the reaction CCCC* → CCC* + C* on Si-terminated tetragonal WSi2(112) was studied in harmonic transition-state theory on rev-vdW-DF2 (remark: this method missed its lab check on barriers; the surface itself rearranges; the barrier may be too low, as DFT didn't follow the whole path; the barrier may be far too high, as the path may not begin at the reactant's lowest pose), where its log10 k<sub>f</sub>(200 °C) in s⁻¹ equals -2.8, its log10 k<sub>f</sub>(300 °C) in s⁻¹ equals 0.2, its log10 k<sub>f</sub>(400 °C) in s⁻¹ equals 2.3 and its lg(k<sub>rev</sub>/s⁻¹) at 300 °C, site-normalised, unit coverages equals 1.8.
Mo(OH)* → Mo* + OH* on the Mo(111) surface was studied in harmonic transition-state theory on rev-vdW-DF2 (remark: this method missed its lab check on barriers), where its log10 k<sub>f</sub>(200 °C) in s⁻¹ equals 6.4, its log10 k<sub>f</sub>(300 °C) in s⁻¹ equals 7.6, its log10 k<sub>f</sub>(400 °C) in s⁻¹ equals 8.5 and its lg(k<sub>rev</sub>/s⁻¹) at 300 °C, site-normalised, unit coverages equals 10.3.
Within harmonic transition-state theory on rev-vdW-DF2, the loss of one H atom from adsorbed N(CH<sub>3</sub>)<sub>3</sub> to the Rh(111) surface, leaving CH<sub>3</sub>N(CH<sub>2</sub>)CH<sub>3</sub>* and H* (remark: this method missed its lab check on barriers) is found to have a log10 k<sub>f</sub>(200 °C) in s⁻¹ of 6.8, a log10 k<sub>f</sub>(300 °C) in s⁻¹ of 7.9, a log10 k<sub>f</sub>(400 °C) in s⁻¹ of 8.6, a lg(k<sub>rev</sub>/s⁻¹) at 300 °C, site-normalised, unit coverages of 5.6 and a log10 of the reactive uptake coefficient per gas-surface collision at T = 300 °C of 0.0.
Within harmonic transition-state theory on rev-vdW-DF2, cyclo[C(CHCH<sub>2</sub>)CHCHCHCH]* → cyclo[C(CCH<sub>2</sub>)CHCHCHCH]* + H* on Ni-terminated δ-Ni<sub>2</sub>Si(100) (axes b < a < c) (remark: this method missed its lab check on barriers) is found to have a log10 k<sub>f</sub>(200 °C) in s⁻¹ of 2.6, a log10 k<sub>f</sub>(300 °C) in s⁻¹ of 4.4, a log10 k<sub>f</sub>(400 °C) in s⁻¹ of 5.7 and a lg(k<sub>rev</sub>/s⁻¹) at 300 °C, site-normalised, unit coverages of 11.1.
Within harmonic transition-state theory on rev-vdW-DF2, the reaction N(CH3)3* + O* → CH3N(CH2)CH3* + OH* on Ru(0001) (remark: this method missed its lab check on barriers) is found to have a base-10 logarithm of the per-site forward rate constant in s⁻¹ at 200 °C and unit coverages of -2.3, a base-10 logarithm of the per-site forward rate constant in s⁻¹ at 300 °C and unit coverages of 0.3, a base-10 logarithm of the per-site forward rate constant in s⁻¹ at 400 °C and unit coverages of 2.2 and a lg(k<sub>rev</sub>/s⁻¹) at 300 °C, site-normalised, unit coverages of 2.7.
the reaction TaI2* → TaI* + I* on Si-terminated TaSi2(10-12) was studied in harmonic transition-state theory on rev-vdW-DF2 (remark: this method missed its lab check on barriers; the surface itself rearranges), where its log10 k<sub>f</sub>(200 °C) in s⁻¹ equals 9.9, its log10 k<sub>f</sub>(300 °C) in s⁻¹ equals 10.4, its log10 k<sub>f</sub>(400 °C) in s⁻¹ equals 10.7 and its lg(k<sub>rev</sub>/s⁻¹) at 300 °C, site-normalised, unit coverages equals 9.9.
Within harmonic transition-state theory on r²SCAN+rVV10//rev-vdW-DF2, the elementary step *AlH<sub>2</sub>(Me-amd) → *AlH<sub>2</sub> + *Me-amd on Ir(111) (Me-amd: N,N'-dimethylacetamidinate) (remark: the same calculation in rev-vdW-DF2 missed its lab check on barriers; a bond is so stretched that an adsorbate may be little more than its pieces) is found to have a log10 k<sub>f</sub>(200 °C) in s⁻¹ of 2.7, a log10 k<sub>f</sub>(300 °C) in s⁻¹ of 3.9, a log10 k<sub>f</sub>(400 °C) in s⁻¹ of 4.8 and a lg(k<sub>rev</sub>/s⁻¹) at 300 °C, site-normalised, unit coverages of 9.7.
the reaction CH2C(C)CCH* → CH2CC* + CHC* on Ru/Si-terminated CsCl-type RuSi(110) was studied in harmonic transition-state theory on r²SCAN+rVV10//rev-vdW-DF2 (remark: the same calculation in rev-vdW-DF2 missed its lab check on barriers), where its log10 k<sub>f</sub>(200 °C) in s⁻¹ equals 0.9, its log10 k<sub>f</sub>(300 °C) in s⁻¹ equals 3.3, its log10 k<sub>f</sub>(400 °C) in s⁻¹ equals 4.9 and its lg(k<sub>rev</sub>/s⁻¹) at 300 °C, site-normalised, unit coverages equals 2.7.
the elementary step *NH → *H + *N on the Al-terminated (110) surface of Al<sub>3</sub>Ti was studied in harmonic transition-state theory on r²SCAN+rVV10//rev-vdW-DF2 (remark: the same calculation in rev-vdW-DF2 missed its lab check on barriers), where its log10 k<sub>f</sub>(200 °C) in s⁻¹ equals -0.3, its log10 k<sub>f</sub>(300 °C) in s⁻¹ equals 2.1, its log10 k<sub>f</sub>(400 °C) in s⁻¹ equals 3.8 and its lg(k<sub>rev</sub>/s⁻¹) at 300 °C, site-normalised, unit coverages equals 5.6.
the reaction cyclo[CH2CH2CH2CH2CH]* → cyclo[CH2CH2CH2CHCH]* + H* on Al-terminated θ-CuAl2(001) was studied in harmonic transition-state theory on r²SCAN+rVV10//rev-vdW-DF2 (remark: the same calculation in rev-vdW-DF2 missed its lab check on barriers), where its log10 k<sub>f</sub>(200 °C) in s⁻¹ equals 2.8, its log10 k<sub>f</sub>(300 °C) in s⁻¹ equals 4.6, its log10 k<sub>f</sub>(400 °C) in s⁻¹ equals 5.8 and its lg(k<sub>rev</sub>/s⁻¹) at 300 °C, site-normalised, unit coverages equals 4.2.
Within harmonic transition-state theory on optB88-vdW//rev-vdW-DF2, splitting of Rh(C<sub>2</sub>H<sub>5</sub>)(PF<sub>3</sub>)<sub>2</sub>* into Rh(PF<sub>3</sub>)<sub>2</sub>* + C<sub>2</sub>H<sub>5</sub>* on the mixed aluminum/rhodium-terminated RhAl(110) surface (remark: the same calculation in rev-vdW-DF2 missed its lab check on barriers) is found to have a log10 k<sub>f</sub>(200 °C) in s⁻¹ of 9.4, a log10 k<sub>f</sub>(300 °C) in s⁻¹ of 10.0, a log10 k<sub>f</sub>(400 °C) in s⁻¹ of 10.4 and a lg(k<sub>rev</sub>/s⁻¹) at 300 °C, site-normalised, unit coverages of 5.7.
the dissociation step Mo(NH<sub>2</sub>)(HI)I(ad) → Mo(NH<sub>2</sub>)I(ad) + HI(ad) on β-Mo<sub>2</sub>N(001) with mixed Mo/N termination was studied in harmonic transition-state theory on r²SCAN+rVV10//rev-vdW-DF2 (remark: the same calculation in rev-vdW-DF2 missed its lab check on barriers), where its log10 k<sub>f</sub>(200 °C) in s⁻¹ equals 9.1, its log10 k<sub>f</sub>(300 °C) in s⁻¹ equals 9.7 and its log10 k<sub>f</sub>(400 °C) in s⁻¹ equals 10.2.